Computed values

| compound | case | functional | remark | closest bonding distance of adsorbate Ru to surface Nb [Å] |
|---|---|---|---|---|
| Ru(C5H5)2 adsorbed on the clean Nb(110) surface | 0.81 intact molecules per nm² | vdW-DF2 | partly dissociated, with a bond stretched by over 18% | 2.57 |